Crystal & Space group & System & Functional & Remark & Minimum anti-site pair energy [eV] \\
\hline
YbAgSn intermetallic & P-6m2, no. 187 & - & r²SCAN & - & 1.19 \\
ScNiAl2 & Cmcm & elements: metals & r²SCAN & - & 1.80 \\
rubidium thulium hafnium selenide (RbTmHfSe$_4$) & P-1, no. 2 & elements: metals & r2SCAN+rVV10 & - & 0.12 \\
zirconium iron phosphide (ZrFeP) & Pnma, no. 62 & - & r²SCAN & - & 3.13 \\
rubidium palladium antimonide (RbPd$_2$Sb$_2$) & C2/m, no. 12 & - & r2SCAN+rVV10 & - & 2.16 \\
yttrium cobalt selenide (Y$_2$CoSe) & Cmcm, no. 63 & - & r²SCAN & another defect is cheaper & 4.05 \\
rubidium thorium antimonide (RbTh$_2$Sb$_3$) & P-3m1, no. 164 & elements: metals & r2SCAN+rVV10 & - & 2.29 \\
TiAl intermetallic & C2/m, no. 12 & elements: metals & r²SCAN & - & 0.32 \\
PtGa intermetallic & P6$_3$/mmc, no. 194 & elements: metals & r²SCAN & - & 2.90 \\
pyrite-type PtAs$_2$ & - & elements: metals & r²SCAN & - & 4.41 \\
MnFe$_5$Al$_4$ intermetallic & Pmmm, no. 47 & - & r²SCAN & - & -0.38 \\
barium gold tin sulfide (BaAu$_2$SnS$_4$) & C222$_1$, no. 20 & elements: metals & r²SCAN & - & 1.80 \\
MoPt$_3$ intermetallic & C2/m, no. 12 & elements: metals & r²SCAN & - & -0.04 \\
ThPdSn intermetallic & F-43m, no. 216 & elements: metals & r²SCAN & another defect is cheaper & 4.03 \\
ordered AgInTe$_{1.5}$S$_{0.5}$ & C2, no. 5 & - & r2SCAN+rVV10 & - & 0.87 \\
mercury rhodium sulfide (HgRh$_2$S$_4$) & Fd-3m, no. 227 & elements: metals & r²SCAN & - & 2.86 \\